First-principles data

[G0W0@r2SCAN] MoPt2-type VPt2 [#71]: lifetime of electrons at 2 eV by G0W0 = 4.3 fs, inelastic mean free path of electrons at 2 eV by G0W0 = 1.0 nm, inelastic mean free path of electrons at 5 eV by G0W0 = 1.34 nm, lifetime of holes at 2 eV by G0W0 = 6.2 fs, inelastic mean free path of holes at 2 eV by G0W0 = 1.9 nm
[G0W0@r2SCAN] Hf2InN [#194]: lifetime of electrons at 2 eV by G0W0 = 8.7 fs, inelastic mean free path of electrons at 2 eV by G0W0 = 3.6 nm, inelastic mean free path of electrons at 5 eV by G0W0 = 0.7 nm, lifetime of holes at 2 eV by G0W0 = 8.3 fs, inelastic mean free path of holes at 2 eV by G0W0 = 3.1 nm
[G0W0@r2SCAN] Zr2TiN [#71]: lifetime of electrons at 2 eV by G0W0 = 4.0 fs, inelastic mean free path of electrons at 2 eV by G0W0 = 1.3 nm, inelastic mean free path of electrons at 5 eV by G0W0 = 0.36 nm, lifetime of holes at 2 eV by G0W0 = 2.9 fs, inelastic mean free path of holes at 2 eV by G0W0 = 0.8 nm
[G0W0@r2SCAN] lanthanum tritelluride [#63] (remark: a lower bound): lifetime of electrons at 2 eV by G0W0 = 32.9 fs, inelastic mean free path of electrons at 2 eV by G0W0 = 8.8 nm
[G0W0@r2SCAN] Sr3Ag [#62]: lifetime of electrons at 2 eV by G0W0 = 2.81 fs, inelastic mean free path of electrons at 2 eV by G0W0 = 0.5 nm, inelastic mean free path of electrons at 5 eV by G0W0 = 0.1 nm, lifetime of holes at 2 eV by G0W0 = 1.7 fs, inelastic mean free path of holes at 2 eV by G0W0 = 0.6 nm
[G0W0@r2SCAN] Sc3MgCu4 [#166]: lifetime of electrons at 2 eV by G0W0 = 4.7 fs, inelastic mean free path of electrons at 2 eV by G0W0 = 0.98 nm, inelastic mean free path of electrons at 5 eV by G0W0 = 0.3 nm, lifetime of holes at 2 eV by G0W0 = 5.0 fs, inelastic mean free path of holes at 2 eV by G0W0 = 2.4 nm
[G0W0@r2SCAN] Ta3Pd2 [#139]: lifetime of electrons at 2 eV by G0W0 = 7.6 fs, inelastic mean free path of electrons at 2 eV by G0W0 = 2.8 nm, inelastic mean free path of electrons at 5 eV by G0W0 = 0.5 nm, lifetime of holes at 2 eV by G0W0 = 6.0 fs, inelastic mean free path of holes at 2 eV by G0W0 = 1.2 nm
[G0W0@r2SCAN] CoGa3 [#136]: lifetime of electrons at 2 eV by G0W0 = 7.3 fs, inelastic mean free path of electrons at 2 eV by G0W0 = 5.1 nm, inelastic mean free path of electrons at 5 eV by G0W0 = 2.2 nm, lifetime of holes at 2 eV by G0W0 = 7.4 fs, inelastic mean free path of holes at 2 eV by G0W0 = 0.7 nm
[G0W0@r2SCAN] anti-NiAs-type niobium nitride: lifetime of electrons at 2 eV by G0W0 = 13.0 fs, inelastic mean free path of electrons at 2 eV by G0W0 = 5.7 nm, inelastic mean free path of electrons at 5 eV by G0W0 = 0.8 nm, lifetime of holes at 2 eV by G0W0 = 4.5 fs, inelastic mean free path of holes at 2 eV by G0W0 = 2.6 nm
[G0W0@r2SCAN] Zr2ZnN [#194]: lifetime of electrons at 2 eV by G0W0 = 7.1 fs, inelastic mean free path of electrons at 2 eV by G0W0 = 3.4 nm, inelastic mean free path of electrons at 5 eV by G0W0 = 0.6 nm, lifetime of holes at 2 eV by G0W0 = 3.2 fs, inelastic mean free path of holes at 2 eV by G0W0 = 0.9 nm
[G0W0@r2SCAN] Sc2GaC MAX phase: lifetime of electrons at 2 eV by G0W0 = 6.9 fs, inelastic mean free path of electrons at 2 eV by G0W0 = 3.29 nm, inelastic mean free path of electrons at 5 eV by G0W0 = 0.5 nm, lifetime of holes at 2 eV by G0W0 = 4.4 fs, inelastic mean free path of holes at 2 eV by G0W0 = 1.2 nm
[G0W0@r2SCAN] Sc2OsZn [#225]: lifetime of electrons at 2 eV by G0W0 = 9.6 fs, inelastic mean free path of electrons at 2 eV by G0W0 = 2.5 nm, inelastic mean free path of electrons at 5 eV by G0W0 = 0.5 nm, lifetime of holes at 2 eV by G0W0 = 7.4 fs, inelastic mean free path of holes at 2 eV by G0W0 = 1.4 nm
[G0W0@r2SCAN] AgSnTe2 [#123]: lifetime of electrons at 2 eV by G0W0 = 12.4 fs, inelastic mean free path of electrons at 2 eV by G0W0 = 15.3 nm, inelastic mean free path of electrons at 5 eV by G0W0 = 2.7 nm, lifetime of holes at 2 eV by G0W0 = 3.8 fs, inelastic mean free path of holes at 2 eV by G0W0 = 3.0 nm
[G0W0@r2SCAN] Co3Ga2Ge [#65]: lifetime of electrons at 2 eV by G0W0 = 8.2 fs, inelastic mean free path of electrons at 2 eV by G0W0 = 5.0 nm, inelastic mean free path of electrons at 5 eV by G0W0 = 2.4 nm, lifetime of holes at 2 eV by G0W0 = 4.3 fs, inelastic mean free path of holes at 2 eV by G0W0 = 0.8 nm
[G0W0@r2SCAN] Y2CoAl8 [P4/mmm]: lifetime of electrons at 2 eV by G0W0 = 11.3 fs, inelastic mean free path of electrons at 2 eV by G0W0 = 5.7 nm, inelastic mean free path of electrons at 5 eV by G0W0 = 1.4 nm, lifetime of holes at 2 eV by G0W0 = 7.3 fs, inelastic mean free path of holes at 2 eV by G0W0 = 2.1 nm
[G0W0@r2SCAN] CsCl-type YRh: lifetime of electrons at 2 eV by G0W0 = 8.73 fs, inelastic mean free path of electrons at 2 eV by G0W0 = 4.1 nm, inelastic mean free path of electrons at 5 eV by G0W0 = 1.3 nm, lifetime of holes at 2 eV by G0W0 = 9.9 fs, inelastic mean free path of holes at 2 eV by G0W0 = 2.8 nm
[G0W0@r2SCAN] Li3Mg4Ga [#166]: lifetime of electrons at 2 eV by G0W0 = 7.3 fs, inelastic mean free path of electrons at 2 eV by G0W0 = 6.7 nm, inelastic mean free path of electrons at 5 eV by G0W0 = 1.6 nm, lifetime of holes at 2 eV by G0W0 = 5.4 fs, inelastic mean free path of holes at 2 eV by G0W0 = 3.8 nm
[G0W0@r2SCAN] antiperovskite Y3TlC [#221]: lifetime of electrons at 2 eV by G0W0 = 8.5 fs, inelastic mean free path of electrons at 2 eV by G0W0 = 2.0 nm, inelastic mean free path of electrons at 5 eV by G0W0 = 0.6 nm, lifetime of holes at 2 eV by G0W0 = 5.4 fs, inelastic mean free path of holes at 2 eV by G0W0 = 2.8 nm
[G0W0@r2SCAN] MgHf3N4 [#221]: lifetime of electrons at 2 eV by G0W0 = 9.2 fs, inelastic mean free path of electrons at 2 eV by G0W0 = 7.1 nm, inelastic mean free path of electrons at 5 eV by G0W0 = 1.5 nm, lifetime of holes at 2 eV by G0W0 = 6.0 fs, inelastic mean free path of holes at 2 eV by G0W0 = 4.9 nm
[G0W0@r2SCAN] AuGeTe [#31]: lifetime of electrons at 2 eV by G0W0 = 7.5 fs, inelastic mean free path of electrons at 2 eV by G0W0 = 3.3 nm, inelastic mean free path of electrons at 5 eV by G0W0 = 1.0 nm, lifetime of holes at 2 eV by G0W0 = 5.8 fs, inelastic mean free path of holes at 2 eV by G0W0 = 2.4 nm
[G0W0@r2SCAN] ordered Hf0.5Zr0.5Mo [#225]: lifetime of electrons at 2 eV by G0W0 = 7.0 fs, inelastic mean free path of electrons at 2 eV by G0W0 = 4.4 nm, inelastic mean free path of electrons at 5 eV by G0W0 = 1.1 nm, lifetime of holes at 2 eV by G0W0 = 2.4 fs, inelastic mean free path of holes at 2 eV by G0W0 = 0.9 nm
[G0W0@r2SCAN] Zr2Nb2Rh [#139]: lifetime of electrons at 2 eV by G0W0 = 6.5 fs, inelastic mean free path of electrons at 2 eV by G0W0 = 2.1 nm, inelastic mean free path of electrons at 5 eV by G0W0 = 0.5 nm, lifetime of holes at 2 eV by G0W0 = 3.9 fs, inelastic mean free path of holes at 2 eV by G0W0 = 1.2 nm
[G0W0@r2SCAN] LiZrSb [P4/nmm]: lifetime of electrons at 2 eV by G0W0 = 4.6 fs, inelastic mean free path of electrons at 2 eV by G0W0 = 1.7 nm, inelastic mean free path of electrons at 5 eV by G0W0 = 0.8 nm, lifetime of holes at 2 eV by G0W0 = 9.4 fs, inelastic mean free path of holes at 2 eV by G0W0 = 3.9 nm
[G0W0@r2SCAN] Zr3TaC4 [#166]: lifetime of electrons at 2 eV by G0W0 = 11.9 fs, inelastic mean free path of electrons at 2 eV by G0W0 = 8.4 nm, inelastic mean free path of electrons at 5 eV by G0W0 = 1.4 nm, lifetime of holes at 2 eV by G0W0 = 16.4 fs, inelastic mean free path of holes at 2 eV by G0W0 = 8.3 nm
[G0W0@r2SCAN] Zr2PTe [#160]: lifetime of electrons at 2 eV by G0W0 = 4.6 fs, inelastic mean free path of electrons at 2 eV by G0W0 = 1.4 nm, inelastic mean free path of electrons at 5 eV by G0W0 = 0.6 nm, lifetime of holes at 2 eV by G0W0 = 7.3 fs, inelastic mean free path of holes at 2 eV by G0W0 = 2.8 nm
[G0W0@r2SCAN] Ni4Ge3Si [P21/m]: lifetime of electrons at 2 eV by G0W0 = 8.8 fs, inelastic mean free path of electrons at 2 eV by G0W0 = 6.3 nm, inelastic mean free path of electrons at 5 eV by G0W0 = 1.64 nm, lifetime of holes at 2 eV by G0W0 = 10.0 fs, inelastic mean free path of holes at 2 eV by G0W0 = 1.0 nm
[G0W0@r2SCAN] Hf2ZnN [#63]: lifetime of electrons at 2 eV by G0W0 = 6.9 fs, inelastic mean free path of electrons at 2 eV by G0W0 = 2.8 nm, inelastic mean free path of electrons at 5 eV by G0W0 = 0.7 nm, lifetime of holes at 2 eV by G0W0 = 5.4 fs, inelastic mean free path of holes at 2 eV by G0W0 = 1.8 nm
[G0W0@r2SCAN] AcAl3 [P63/mmc]: lifetime of electrons at 2 eV by G0W0 = 12.6 fs, inelastic mean free path of electrons at 2 eV by G0W0 = 7.5 nm, inelastic mean free path of electrons at 5 eV by G0W0 = 1.4 nm, lifetime of holes at 2 eV by G0W0 = 5.6 fs, inelastic mean free path of holes at 2 eV by G0W0 = 2.8 nm
[G0W0@r2SCAN] W5Ge3 [#140]: lifetime of electrons at 2 eV by G0W0 = 4.6 fs, inelastic mean free path of electrons at 2 eV by G0W0 = 1.2 nm, inelastic mean free path of electrons at 5 eV by G0W0 = 0.6 nm, lifetime of holes at 2 eV by G0W0 = 7.4 fs, inelastic mean free path of holes at 2 eV by G0W0 = 2.31 nm
[G0W0@r2SCAN] YAu8Al4 [#139]: lifetime of electrons at 2 eV by G0W0 = 12.2 fs, inelastic mean free path of electrons at 2 eV by G0W0 = 6.2 nm, inelastic mean free path of electrons at 5 eV by G0W0 = 1.8 nm, lifetime of holes at 2 eV by G0W0 = 10.1 fs, inelastic mean free path of holes at 2 eV by G0W0 = 6.7 nm
[G0W0@r2SCAN] K5Bi2As2 [#12]: lifetime of electrons at 2 eV by G0W0 = 3.2 fs, inelastic mean free path of electrons at 2 eV by G0W0 = 0.98 nm, inelastic mean free path of electrons at 5 eV by G0W0 = 0.6 nm, lifetime of holes at 2 eV by G0W0 = 1.1 fs, inelastic mean free path of holes at 2 eV by G0W0 = 0.2 nm
[G0W0@r2SCAN] HfMoRe2 [#225]: lifetime of electrons at 2 eV by G0W0 = 11.4 fs, inelastic mean free path of electrons at 2 eV by G0W0 = 4.2 nm, inelastic mean free path of electrons at 5 eV by G0W0 = 1.0 nm, lifetime of holes at 2 eV by G0W0 = 14.0 fs, inelastic mean free path of holes at 2 eV by G0W0 = 6.6 nm